Fe3Ru3Ag (P3m1) by r²SCAN → magnetic moment 0.00 μB/atom
Zn3Sc2N4 (P6_3/mmc, #194) by r²SCAN → volume 11.4 Å3/atom
In13P11S3 (P3, #143) by r²SCAN+rVV10 → computed E_gap 1.28 eV
Ti2Fe2Co2SnGe (P-4m2, #115) by r²SCAN → bulk modulus K 165 GPa
Ta2Cu (I4/mmm), no spin by r²SCAN → computed E_gap 0.00 eV
TiRu2 (P-1, #2) by r²SCAN → computed E_gap 0.00 eV
CuNi4O5 (C2/m, #12) by r²SCAN+U → μ_0M_s 0.00 T
ScNi (Pm-3m, #221), (211) slab, no spin by r²SCAN → γ_surf 1.61 J/m²
Hf5C2 (Cm, #8) by r²SCAN → density 12.74 g/cm^3, ΔE vs. competing phases 19 meV/atom, cohesive energy per atom 7.36 eV/atom, DOS at EF 0.40 per eV per atom
NiMnTi2N4 (P3m1, #156) by r²SCAN → density 5.31 g/cm^3, ΔE vs. competing phases 129 meV/atom, cohesive energy per atom 5.57 eV/atom, DOS at EF 0.11 per eV per atom
strontium iodide (P4_2/nmc, #137) by r²SCAN → formation energy -1.90 eV/atom; vs measured: SrI2 (Pbca): formation enthalpy -561.49 kJ/mol (single crystal, 298.15 K, solution calorimetry)
Li3In3Sn5 (R3m, #160) by r²SCAN+rVV10 → density 5.38 g/cm^3, ΔE vs. competing phases 11 meV/atom, cohesive energy per atom 2.95 eV/atom, DOS at EF 0.04 per eV per atom
InTaF8 (P-3, #147) by r²SCAN+rVV10 → volume 13.2 Å3/atom
Fe3IrCd (P4/mmm) by r²SCAN → magnetic moment 1.83 μB/atom
Mn5BeB2 (I4/mcm, #140), (114) slab by r²SCAN → γ_surf 2.50 J/m²
NiCoMnMo4B7N7Se2S6Cl6 (P-3) by r²SCAN+rVV10 → volume 16.2 Å3/atom
CeCoB4 (Cmmm, #65), (201) slab by r²SCAN → γ_surf 2.09 J/m²
BiScSnO5 (I4/mmm) by r²SCAN+rVV10 → computed smallest valence-to-conduction band separation at the same k-point 2.85 eV
LiBa3Sc2InAs2O5 (I-4m2, #119) by r²SCAN → magnetic moment 0.00 μB/atom
YGaMoO6 (Pna2_1, #33) by r²SCAN+rVV10 → computed smallest valence-to-conduction band separation at the same k-point 2.92 eV
TeO3 (Fd-3m) by r²SCAN → formation energy -0.90 eV/atom; vs measured: TeO3 (R-3c): formation enthalpy -348 kJ/mol (298 K)
SrMgVF6 (Cccm, #66) by r²SCAN+U → magnetic moment 0.00 μB/atom
Na9Fe4Mo5O24(PO4) (R3m, #160) by r²SCAN+U → density 3.75 g/cm^3, ΔE vs. competing phases 61 meV/atom
Fe3Pd (Pm-3n, #223), double counting: fixed, bands: r2scan, kelvin: 600 by r²SCAN+DMFT at 600 K with a fixed double counting, paramagnetic → DMFT bandgap Eg in the PM phase 0.0 eV, maximum persistent local magnetic moment along one axis in the paramagnetic state (DMFT) 2.26 Bohr magnetons, highest DMFT-calculated instantaneous local moment along the quantization axis 2.61 Bohr magnetons
TiVS2 (P-3m1, #164) by r²SCAN → bulk modulus K 94 GPa
Ga3WN5 (Pca2_1, #29) by r²SCAN → magnetic moment 0.00 μB/atom
MnZn2As2 (P-3m1, #164) by r²SCAN → ΔE vs. competing phases 39 meV/atom, DOS at EF 0.02 per eV per atom
CaCrSb (P4/nmm), gap: HSE06, wavelength: 589, thickness: 500 by r²SCAN+rVV10 with independent particles and HSE06's gap, where absorption reaches 1 per μm → photon energy at which the absorption coefficient reaches 1 μm⁻¹ 0.63 eV
Sr2Ga2Te5 (Pna2_1, #33) by r²SCAN → density 5.01 g/cm^3, ΔE vs. competing phases 35 meV/atom, cohesive energy per atom 3.40 eV/atom
IrTeF7 (P2_1/c, #14) by r²SCAN+rVV10 → density 5.60 g/cm^3, ΔE vs. competing phases 46 meV/atom, cohesive energy per atom 3.72 eV/atom
half-Heusler LiMgBi (F-43m, #216) by r²SCAN+rVV10 → bulk modulus K 36 GPa
Sc2Si5Sb3 (C2/m) by r²SCAN+rVV10 → volume 23.6 Å3/atom